Q: What does PBEsol on HSE06 geometries give for substitutional Cd (CdC) in C (carbon) (Fd-3m) (charge +1, spin 3/2, about Td symmetry, nucleus: C with 3 C at 1.49 Å and 1 Cd at 1.92 Å, with the most spin, mean of 4 alike)?
A: The isotropic ¹³C hyperfine coupling a is 9.97 MHz, the axial ¹³C hyperfine coupling b (A∥ = a + 2b) is 15.0 MHz and the net spin on the atom (in its Voronoi cell) is 0.375 electrons.

Q: What does HSE give for the complex formed by a Be dopant on a Si site and a vanadium dopant on a Si site in 4H-silicon carbide (4H polytype, charge -2, spin 1/2, on the hexagonal site of Si and the quasi-cubic site of Si, about Cs symmetry, nucleus: C with 3 Si at 1.85 to 1.88 Å and 1 V at 1.98 Å, 1.98 Å from the atom with the most spin, mean of 2 alike)?
A: The isotropic ¹³C hyperfine coupling a is -15.7 MHz, the axial ¹³C hyperfine coupling b (A∥ = a + 2b) is 1.13 MHz, the net spin on the atom (in its Voronoi cell) is -0.009 electrons, the net s spin on the atom (in its PAW sphere) is -0.003 electrons and the net p spin on the atom (in its PAW sphere) is -0.015 electrons.